r²SCAN predicts that an O atom (bonded to 2 Ga and 1 Zn; 3.80 Å from the defect) at interstitial H (charge -1; as a hydroxyl; nearest metals Zn at 2.5 Å, In at 2.5 Å, In at 2.7 Å, Zn at 2.7 Å and Zn at 2.8 Å) in amorphous InGaZnO4 quenched at 270 K/ps (remark: not checked against measurements; a learned potential made the glass; the structure isn't a minimum in HSE06; it may ionize in a larger cell; metals trap two of the electrons, and in HSE06 such forms are almost never as stable as charge +1; includes a lasting rearrangement of the glass; without the cell's charged background, about 0.2 eV higher per unit of positive charge; with the core hole its sign may differ) has an initial-state O 1s binding energy relative to the average for oxygen in the defect-free film of -0.59 eV and a ΔE_B(O 1s, initial state) with respect to the same site in the defect-free cell of -0.01 eV.